Computed values

| crystal | system | method | remark | result |
|---|---|---|---|---|
| a-InGaZnO4 obtained at a quenching rate of 3 K ps⁻¹ | In atom (bonded to 5 O; 3.65 Å from the defect) at an O vacancy (charge 0; the missing O was bonded to 1 Ga and 2 Zn; nearest metals Zn at 1.5 Å, Ga at 1.7 Å, Zn at 1.9 Å, Zn at 3.2 Å and Zn at 3.5 Å) | HSE06 on r2SCAN geometries | such values missed their lab check, which had only other elements; a learned potential made the glass | ¹¹⁵In NQCC (C_Q) 254 MHz |
| amorphous In-Ga-Zn-O (In:Ga:Zn = 4:1:1) | In atom (bonded to 6 O at 2.06 to 2.34 Å), no defects, quench #3 | HSE06 on r2SCAN geometries | such values missed their lab check, which had only other elements; a learned potential made the glass | ¹¹⁵In NQCC (C_Q) 280 MHz |
| amorphous In-Ga oxide (In:Ga = 3:1) | In atom (bonded to 5 O at 2.10 to 2.28 Å), defect-free, quenched sample 2 | r2SCAN with semicore states | such values missed their lab check, which had only other elements; a learned potential made the glass | ¹¹⁵In NQCC (C_Q) 296 MHz |
| amorphous In-Zn-O with In:Zn = 1:1 | In atom (bonded to 5 O; to 6 O without the defect; 2.06 Å from the defect) at an O vacancy (charge 0; the missing O was bonded to 2 In and 1 Zn; nearest metals Zn at 1.7 Å, In at 1.7 Å, In at 2.1 Å, In at 3.2 Å and In at 3.4 Å) | HSE06 on r2SCAN geometries | such values missed their lab check, which had only other elements; a learned potential made the glass | ¹¹⁵In NQCC (C_Q) -269 MHz |
| amorphous In-Zn-O with In:Zn = 1:2 | In atom (bonded to 6 O at 2.11 to 2.19 Å), no defects, quench #1 | r2SCAN with semicore states | such values missed their lab check, which had only other elements; a learned potential made the glass; the sign means little, as η is near 1 | ¹¹⁵In NQCC (C_Q) -60 MHz |
| amorphous In-Ga-Zn-O (In:Ga:Zn = 3:1:2) | In atom (bonded to 5 O; 2.89 Å from the defect) at interstitial H (charge -1; as a hydroxyl; nearest metals Zn at 2.4 Å, Zn at 2.4 Å, Zn at 2.5 Å, In at 2.8 Å and In at 2.9 Å) | r2SCAN meta-GGA | such values missed their lab check, which had only other elements; a learned potential made the glass; metals trap two of the electrons, and in HSE06 such forms are almost never as stable as charge +1 | ¹¹⁵In NQCC (C_Q) -266 MHz; EFG tensor asymmetry 0.54 |
| amorphous In-Ga-Zn oxide (In:Ga:Zn = 3:1:1) | In atom (bonded to 6 O at 2.11 to 2.39 Å), defect-free, quenched sample 4 | LAK on r2SCAN geometries | such values missed their lab check, which had only other elements; a learned potential made the glass | ¹¹⁵In NQCC (C_Q) 248 MHz |
| amorphous In-Zn-O with In:Zn = 1:3 | In atom (bonded to 5 O at 2.07 to 2.16 Å), no defects, quench #2 | r2SCAN with semicore states | such values missed their lab check, which had only other elements; a learned potential made the glass | ¹¹⁵In NQCC (C_Q) 112 MHz |
| amorphous In-Ga-Zn oxide (In:Ga:Zn = 2:3:1) | In atom (bonded to 6 O; 3.57 Å from the defect) at an O vacancy holding one H (charge +1; as H on metal; the missing O was bonded to 1 In and 2 Ga; nearest metals Ga at 2.0 Å, In at 2.0 Å, Ga at 2.4 Å, Ga at 3.5 Å and Zn at 3.5 Å) | HSE06 on r2SCAN geometries | such values missed their lab check, which had only other elements; a learned potential made the glass; the sign means little, as η is near 1 | ¹¹⁵In NQCC (C_Q) -120 MHz |
| non-crystalline In2O3 | In atom (neighbours O at 2.03, 2.10, 2.16, 2.20 and 2.25 Å; nearest metal In at 3.32 Å; 2.56 Å from the defect) at interstitial H (charge +1; as a hydroxyl; nearest metals In at 2.6 Å, In at 2.7 Å, In at 2.8 Å, In at 2.9 Å and In at 3.1 Å) | r2SCAN meta-GGA | such values missed their lab check, which had only other elements; a learned potential made the glass | ¹¹⁵In NQCC (C_Q) -208 MHz; EFG tensor asymmetry 0.80 |
| amorphous In-Ga-Zn-O (In:Ga:Zn = 5:1:3) | In atom (bonded to 5 O at 2.10 to 2.15 Å), no defects, quench #1 | r2SCAN meta-GGA | such values missed their lab check, which had only other elements; a learned potential made the glass | ¹¹⁵In NQCC (C_Q) -149 MHz; EFG tensor asymmetry 0.80 |
| amorphous In-Ga-Zn-O (In:Ga:Zn = 3:2:1) | In atom (bonded to 5 O; 2.87 Å from the defect) at interstitial H (charge +1; as a hydroxyl; nearest metals In at 2.5 Å, In at 2.7 Å, In at 2.7 Å, In at 2.9 Å and Ga at 2.9 Å) | HSE06 on r2SCAN geometries | such values missed their lab check, which had only other elements; a learned potential made the glass | ¹¹⁵In NQCC (C_Q) -297 MHz |
| amorphous In-Ga-Zn-O (In:Ga:Zn = 4:2:3) | In atom (bonded to 5 O; 2.10 Å from the defect) at an O vacancy (charge +2; the missing O was bonded to 2 In, 1 Ga and 1 Zn; nearest metals Ga at 2.0 Å, In at 2.1 Å, In at 2.5 Å, Zn at 2.6 Å and Zn at 3.2 Å) | HSE06 on r2SCAN geometries | such values missed their lab check, which had only other elements; a learned potential made the glass | ¹¹⁵In NQCC (C_Q) -252 MHz |
| amorphous In-Ga-Zn oxide (In:Ga:Zn = 10:1:1) | In atom (with a share of the trapped electrons; neighbours O at 2.10, 2.13, 2.16 and 2.35 Å; nearest metal In at 2.83 Å; 3.87 Å from the defect) at interstitial H (charge -1; as a hydroxyl; nearest metals Ga at 2.4 Å, In at 2.8 Å, In at 3.0 Å, In at 3.1 Å and In at 3.1 Å) | LAK on r2SCAN geometries | such values missed their lab check, which had only other elements; a learned potential made the glass; metals trap two of the electrons, and in HSE06 such forms are almost never as stable as charge +1; includes a lasting rearrangement of the glass | ¹¹⁵In NQCC (C_Q) 162 MHz; EFG tensor asymmetry 0.77 |
| amorphous In-Ga-Zn-O (In:Ga:Zn = 1:3:2) | In atom (neighbours O at 2.08, 2.12, 2.13, 2.16 and 2.28 Å; nearest metal Ga at 3.09 Å; 2.58 Å from the defect) at interstitial H (charge +1; as a hydroxyl; nearest metals Ga at 2.4 Å, Zn at 2.6 Å, In at 2.6 Å, Ga at 2.7 Å and Zn at 2.9 Å) | LAK on r2SCAN geometries | such values missed their lab check, which had only other elements; a learned potential made the glass | ¹¹⁵In NQCC (C_Q) 290 MHz; EFG tensor asymmetry 0.11 |
| amorphous In-Ga-Zn oxide (In:Ga:Zn = 2:2:1) | In atom (bonded to 6 O; 3.30 Å from the defect) at interstitial H (charge -1; as H on metal; nearest metals Zn at 1.6 Å, In at 2.0 Å, In at 3.3 Å, Ga at 3.4 Å and In at 3.6 Å) | r2SCAN meta-GGA | such values missed their lab check, which had only other elements; a learned potential made the glass; usually not the lowest form at this charge; includes a lasting rearrangement of the glass; the sign means little, as η is near 1 | ¹¹⁵In NQCC (C_Q) 236 MHz; EFG tensor asymmetry 0.98 |